Computed values

According to DFT-HSE06, the hexagonal Co2Cu3Zr3(10-10) surface (P-62m, #189) (5.7 Å thick film) has a density of states within about 0.2 eV of the Fermi energy of 0.633 states/eV per atom.
At the DFT-HSE06 level, a neutral Be vacancy (site 1 of 2) in C14 Be2W (P63/mmc, #194) (W-rich limit, 36-atom supercell) (remark: doubtful: it includes the strain energy of another functional's geometry) shows a ΔE_f of 2.71 eV.
According to BLYP, the orthorhombic AlCaZn(100) surface (Imm2, #44) (4.5 Å thick film) (remark: doubtful: it includes the strain energy of another functional's geometry) has a γ_surf of 0.81 J/m2.
At the HSE12s level, a neutral Ti vacancy (site 1 of 3) in hexagonal AlC4TaTi6 (P-6m2, #187) (48-atom host supercell) shows a density of states within about 0.4 eV of the Fermi energy of 0.398 states/eV per atom.
At the DFT-PBEsol level, the Ruddlesden-Popper Ba2O4Zr(100) surface (I4/mmm, #139) (8.3 Å thick film) shows a calculated lowest direct bandgap of 2.922 eV.
According to DFT-HSE06, PbBiSbO6 (P312) has an effective mass of electrons of 0.43 m0.
According to DFT-HSE06, Ca substituting for Ba in orthorhombic Au3Ba2Sb4Sn (C222, #21) (1 in every 6 substituted) has a substitutional energy of 1.19 eV.
According to HSE12, the monoclinic Mg2Pd4Sn3(110) surface (C2/m, #12) (7.8 Å thick film) has a density of states within about 0.2 eV of the Fermi energy of 0.310 states/eV per atom.
According to BEEF-vdW, hexagonal Cu3Zn (P63/mmc, #194) (remark: doubtful) has a density of states within about 0.4 eV of the Fermi energy of 0.253 states/eV per atom.
At the vdW-DF level, the monoclinic B2IrPt2(001) surface (C2/m, #12) (10.8 Å thick film) shows a workfunction of 4.86 eV.
As measured, GaP0.2As0.8 (alloy, F-43m) has a band gap of 1.65 eV (300 K, direct, electroreflectance). According to HSE06@PBE, orthorhombic ordered GaP0.2As0.8 (Imm2, #44) has a calculated lowest direct bandgap of 1.496 eV.
At the DFT (LDA) level, a sheet of monoclinic HfSe4Sn (P21/m, #11) (thickness of 2 layers) shows an ionisation energy of 6.00 eV.
At the DFT-PBEsol level, tetragonal PtSiSr (P4/nmm, #129) shows a density of states within about 0.4 eV of the Fermi energy of 0.635 states/eV per atom.
At the PBEsol+DMFT level, neutral Zn on the Ni site (4-fold site) in tetragonal Ga4Ni3Y2Zn (P-4m2, #115) (30-atom host supercell) shows a largest local d moment surviving at long times in the paramagnet of 0.083 μ_B and a largest instantaneous d-shell moment m_inst of 0.992 μ_B.
At the DFT-HSE06 level, the monoclinic Ag4Cu3(110) surface (C2/m, #12) (10.9 Å thick film) shows a density of states within about 0.2 eV of the Fermi energy of 0.232 states/eV per atom.
According to DFT-r2SCAN, a neutral Zr-on-Ag antisite in ZrAgZn2 (P4/mmm) (32-atom cell) has a mean outward relaxation of the nearest neighbours around the defect of 0.069 Å and a displacement d_max of the most displaced host atom of 0.074 Å.
According to MACE-MPA-0 (machine-learned potential), MgCeSn2 (I-42m) has an atomic volume of 26.4 Å^3/atom.
At the DFT-r2SCAN level, the monoclinic Ag3Ni2O6Pt(010) surface (C2/m, #12) (9.0 Å thick film) shows a density of states within about 0.2 eV of the Fermi energy of 0.415 states/eV per atom, a spin polarisation of the electronic states near the Fermi level of 69.23 % and a largest local magnetic moment (spin contribution) of 1.429 μ_B.
At the DFT-HSE06 level, the (10-10) surface of Zr6GeBi2 (P-62m) (19.8 Å film) (remark: doubtful: it includes the strain energy of another functional's geometry) shows a γ_surf of 1.39 J/m2.
According to r2SCAN+D3(BJ), tetragonal AsO5Ta (P4/n, #85) (remark: doubtful) has a directionally averaged hole effective mass (harmonic mean) of 3.034 m0.
At the DFT-PBEsol level, the rhombohedral Ag2GaPdY4(10-10) surface (R-3m, #166) (4.3 Å thick film) shows a γ_surf of 1.26 J/m2.
At the r2SCAN+SOC level, rhombohedral ordered Ga0.8Al0.2P0.2Sb0.8 (R3m, #160) shows a density of states within about 0.2 eV of the Fermi energy of 0.020 states/eV per atom.
At the r2SCAN+D3(BJ) level, a sheet of monoclinic S2Se6Sn3Ti (Cm, #8) (1L nanosheet) shows a cleavage energy E_cl of 0.31 J/m2.
At the DFT-r2SCAN level, Lu substituting for Y (14-fold site) in Y5Ir3 (P63/mcm) (1 in 20) shows a density of states within about 0.4 eV of the Fermi energy of 0.668 states/eV per atom.
At the DFT-PBEsol level, La2Cr4SiGe3C2 (I4mm) shows a calculated density of 7.153 g cm⁻³, an avg. NN distance r_NN of 2.279 Å, an a of 5.647 Å, a c lattice constant of 11.00 Å, an avg. distance from Si to its 14 NNs of 2.877 Å and an avg. distance from Ge to its 14 NNs of 2.899 Å.
According to PBEsol+SOC, the tetragonal FePdSi2Y(100) surface (I-4m2, #119) (5.9 Å thick film) (remark: doubtful) has a γ_surf of 2.09 J/m2.
At the r2SCAN+D4 level, rhombohedral ordered Cd0.375Zn0.625Te (R3m, #160) shows a calculated largest energy gap near the Fermi level of 1.246 eV and a calculated energy gap between occupied and unoccupied states of 1.246 eV.
According to DFT (LDA), NbCrN (P4/nmm) has a density of states within about 0.2 eV of the Fermi energy of 0.388 states/eV per atom.
At the DFT-r2SCAN level, In substituting for Ta (site 1 of 2) in 6R-tantalum disulfide (1 in every 8 substituted) shows a density of states within about 0.4 eV of the Fermi energy of 0.419 states/eV per atom.
According to r2SCAN+D3(BJ), a neutral O vacancy (next to 2 In and 1 Sb) in orthorhombic In2MoO8Sb (Cmmm, #65) (24 atoms per supercell, pure elements as reference) (remark: not the ground state; doubtful: it includes the strain energy of another functional's geometry) has a ΔE_f of 3.58 eV.
At the DFT-PBEsol level, cubic InLi2Mg (Fm-3m, #225) shows a density of states within about 0.4 eV of the Fermi energy of 0.294 states/eV per atom.
At the Hartree-Fock+SOC level, monoclinic As3CuGe2 (Cc, #9) (remark: doubtful) shows a calculated largest energy gap near the Fermi level of 5.197 eV and a calculated energy gap between occupied and unoccupied states of 5.197 eV.